Computed values

Formula & Case & Method & Remark & O 1s binding energy shift without final-state effects, relative to the O average in the defect-free film [eV] & Initial-state oxygen 1s core-electron binding energy minus that of the same atom without the defect [eV] \\
\hline
amorphous In-Ga-Zn-O (In:Ga:Zn = 1:4:1) & O atom (bonded to 2 In and 2 Ga; 2.56 Å from the defect) at an O vacancy holding one H (charge +1; as H on metal; the missing O was bonded to 1 In and 2 Ga; nearest metals Ga at 1.9 Å, In at 2.5 Å, Ga at 2.9 Å, Ga at 2.9 Å and Ga at 3.3 Å) & r²SCAN & not checked against measurements; a learned potential made the glass; without the cell's charged background, about 0.2 eV higher per unit of positive charge; with the core hole its sign may differ & -0.10 & 0.15 \\
amorphous InGaZnO$_{4}$ generated with a cooling rate of 270 K/ps & O atom (bonded to 1 Ga and 2 Zn; 3.25 Å from the defect) at an O vacancy holding one H (charge -1; as H on metal; the missing O was bonded to 2 In and 2 Zn; nearest metals Zn at 1.9 Å, In at 2.0 Å, In at 2.5 Å, Zn at 2.8 Å and In at 3.5 Å) & r²SCAN & not checked against measurements; a learned potential made the glass; metals trap two of the electrons, and in HSE06 such forms are almost never as stable as charge +1; includes a lasting rearrangement of the glass; without the cell's charged background, about 0.2 eV higher per unit of positive charge; with the core hole its sign may differ & -0.67 & -0.12 \\
amorphous In-Ga-Zn-O (In:Ga:Zn = 3:1:2) & O atom (bonded to 4 In; 3.14 Å from the defect) at an O vacancy (charge +2; the missing O was bonded to 3 In and 1 Zn; nearest metals In at 2.4 Å, In at 2.5 Å, In at 2.6 Å, Zn at 2.8 Å and In at 3.5 Å) & r²SCAN & not checked against measurements; a learned potential made the glass; without the cell's charged background, about 0.2 eV higher per unit of positive charge; with the core hole its sign may differ & 0.08 & 0.06 \\
amorphous In-Ga-Zn oxide (In:Ga:Zn = 4:2:3) & O atom (bonded to 3 Ga and 1 Zn; 4.00 Å from the defect) at interstitial H (charge -1; as a hydroxyl; nearest metals Zn at 2.7 Å, Ga at 2.7 Å, Zn at 2.7 Å, In at 2.8 Å and In at 3.0 Å) & r²SCAN & not checked against measurements; a learned potential made the glass; metals trap two of the electrons, and in HSE06 such forms are almost never as stable as charge +1; includes a lasting rearrangement of the glass; without the cell's charged background, about 0.2 eV higher per unit of positive charge; with the core hole its sign may differ & 0.33 & 0.11 \\
amorphous Ga$_{2}$O$_{3}$ & O atom (bonded to 3 Ga; 2.21 Å from the defect) at an O vacancy (charge 0; the missing O was bonded to 3 Ga; nearest metals Ga at 1.4 Å, Ga at 1.5 Å, Ga at 2.3 Å, Ga at 3.2 Å and Ga at 3.6 Å) & r²SCAN & not checked against measurements; a learned potential made the glass; with the core hole its sign may differ & -0.24 & 0.39 \\
amorphous In-Ga-Zn-O (In:Ga:Zn = 5:1:6) & O atom (bonded to 2 In and 2 Zn; to 1 In and 2 Zn without the defect; 3.14 Å from the defect) at an O vacancy (charge +2; the missing O was bonded to 2 In and 1 Ga; nearest metals In at 2.2 Å, Ga at 2.5 Å, Zn at 3.2 Å, Zn at 3.3 Å and In at 3.3 Å) & r²SCAN & not checked against measurements; a learned potential made the glass; includes a lasting rearrangement of the glass; without the cell's charged background, about 0.2 eV higher per unit of positive charge; with the core hole its sign may differ & 0.50 & 0.22 \\
amorphous In-Ga-Zn-O (In:Ga:Zn = 1:2:1) & O atom (bonded to 1 In and 3 Ga; to 1 In and 2 Ga without the defect; 2.52 Å from the defect) at an O vacancy holding two H (charge 0; as two H on metals; the missing O was bonded to 1 Ga and 3 Zn; nearest metals Zn at 1.7 Å, Zn at 1.9 Å, Zn at 1.9 Å, Ga at 2.4 Å and In at 3.5 Å) & r²SCAN & not checked against measurements; a learned potential made the glass; includes a lasting rearrangement of the glass; with the core hole its sign may differ & -0.49 & -0.07 \\
amorphous In-Ga-Zn-O (In:Ga:Zn = 2:1:1) & O atom (bonded to 1 In, 1 Ga and 2 Zn; 3.09 Å from the defect) at interstitial H (charge -1; as a hydroxyl; nearest metals In at 2.5 Å, In at 2.7 Å, Zn at 2.8 Å, Zn at 2.8 Å and In at 2.9 Å) & r²SCAN & not checked against measurements; a learned potential made the glass; the structure isn't a minimum in HSE06; metals trap two of the electrons, and in HSE06 such forms are almost never as stable as charge +1; includes a lasting rearrangement of the glass; without the cell's charged background, about 0.2 eV higher per unit of positive charge; with the core hole its sign may differ & 0.23 & -0.07 \\
amorphous In-Ga-Zn-O (In:Ga:Zn = 2:1:3) & O atom (bonded to 2 In, 1 Ga and 1 Zn; 2.94 Å from the defect) at an O vacancy holding one H (charge -1; as H on metal; the missing O was bonded to 1 In, 1 Ga and 2 Zn; nearest metals In at 1.9 Å, Ga at 1.9 Å, Zn at 2.4 Å, Zn at 2.4 Å and Zn at 3.4 Å) & r²SCAN & not checked against measurements; a learned potential made the glass; it may ionize in a larger cell; metals trap two of the electrons, and in HSE06 such forms are almost never as stable as charge +1; without the cell's charged background, about 0.2 eV higher per unit of positive charge; with the core hole its sign may differ & 0.41 & 0.25 \\
amorphous In-Ga-Zn oxide (In:Ga:Zn = 2:1:2) & O atom (bonded to 3 In; 2.81 Å from the defect) at an O vacancy holding one H (charge +1; as H on metal; the missing O was bonded to 3 In and 1 Ga; nearest metals Ga at 1.9 Å, In at 2.2 Å, In at 2.4 Å, In at 2.5 Å and Ga at 3.4 Å) & r²SCAN & not checked against measurements; a learned potential made the glass; without the cell's charged background, about 0.2 eV higher per unit of positive charge; with the core hole its sign may differ & -0.53 & 0.23 \\
amorphous In-Ga-Zn-O (In:Ga:Zn = 1:1:2) & O atom (bonded to 1 In, 1 Ga and 1 Zn; 3.95 Å from the defect) at interstitial H (charge +1; as a hydroxyl; nearest metals In at 2.5 Å, Zn at 2.5 Å, In at 2.7 Å, In at 2.7 Å and Zn at 2.7 Å) & r²SCAN & not checked against measurements; a learned potential made the glass; without the cell's charged background, about 0.2 eV higher per unit of positive charge; with the core hole its sign may differ & -0.05 & 0.15 \\
indium zinc oxide (amorphous, 2 In per 1 Zn) & O atom (bonded to 3 In and 1 Zn; 3.28 Å from the defect) at interstitial H (charge +1; as a hydroxyl; nearest metals In at 2.6 Å, Zn at 2.6 Å, In at 2.7 Å, In at 3.1 Å and In at 3.2 Å) & r²SCAN & not checked against measurements; a learned potential made the glass; includes a lasting rearrangement of the glass; without the cell's charged background, about 0.2 eV higher per unit of positive charge; with the core hole its sign may differ & 0.91 & 0.12 \\
amorphous In-Ga-Zn-O (In:Ga:Zn = 1:3:2) & O atom (bonded to 1 In and 2 Ga; 3.21 Å from the defect) at an O vacancy (charge 0; the missing O was bonded to 1 In and 2 Ga; nearest metals Ga at 1.5 Å, Ga at 1.6 Å, In at 2.7 Å, Zn at 3.3 Å and In at 3.5 Å) & r²SCAN & not checked against measurements; a learned potential made the glass; with the core hole its sign may differ & 0.05 & -0.20 \\
amorphous In-Ga-Zn-O (In:Ga:Zn = 3:1:1) & O atom (bonded to 3 In and 1 Zn; 2.84 Å from the defect) at an O vacancy holding two H (charge 0; as two H on metals; the missing O was bonded to 3 In and 1 Ga; nearest metals Ga at 1.8 Å, In at 2.3 Å, In at 2.7 Å, In at 2.7 Å and In at 3.4 Å) & r²SCAN & not checked against measurements; a learned potential made the glass; with the core hole its sign may differ & 0.05 & -0.15 \\
amorphous In-Ga-Zn-O (In:Ga:Zn = 1:1:4) & O atom (bonded to 1 Ga and 3 Zn; 3.96 Å from the defect) at interstitial H (charge -1; as a hydroxyl; nearest metals Zn at 2.4 Å, Zn at 2.5 Å, Ga at 2.5 Å, Ga at 2.8 Å and In at 3.2 Å) & r²SCAN & not checked against measurements; a learned potential made the glass; it may ionize in a larger cell; metals trap two of the electrons, and in HSE06 such forms are almost never as stable as charge +1; includes a lasting rearrangement of the glass; without the cell's charged background, about 0.2 eV higher per unit of positive charge; with the core hole its sign may differ & 0.29 & 0.00 \\